crystal  space group  system  theory  DOS within ~0.2 eV of EF [states/eV per atom]  electron spin polarization in an energy window around EF [%]  maximum local spin moment [Bohr magnetons]
NiPt4  I4/m  (110)-oriented surface, 12.9 Å thick  r2SCAN  1.214  -22.99  1.090